W3B2(221) surface (No. 127) by r²SCAN → surface energy 3.07 J/m2
CuGaSeS(101) surface (No. 24) by r²SCAN → surface energy 0.51 J/m2
CuMnTiS4 (Imma), (011) surface by r²SCAN → surface energy 0.60 J/m2
Ca2TmNbO6(001) surface (No. 44) by r²SCAN (remark: perhaps lowered by a distortion) → surface energy 1.83 J/m2
Cu2C6N5H4Br (Cc), (110) surface by r2SCAN+rVV10 → surface energy 0.23 J/m2
HgZn2Se3(130) surface (No. 44) by r2SCAN+rVV10 → surface energy 0.53 J/m2
BaNdAlO4(116) surface (No. 107) by r²SCAN → surface energy 1.28 J/m2
Ta2Pt3Se8(120) surface (No. 55) by r²SCAN (remark: may be polar) → surface energy 0.22 J/m2
Hf2Te3(11-20) surface (No. 148) by r²SCAN → surface energy 0.59 J/m2
Fe3Ni(100) surface (No. 65) by r²SCAN → surface energy 2.44 J/m2
ThHf2Co9(01-12) surface (No. 166) by r²SCAN → surface energy 2.22 J/m2
LiGeNbO5 (Pnma), (001) surface by r2SCAN+rVV10 → surface energy 0.93 J/m2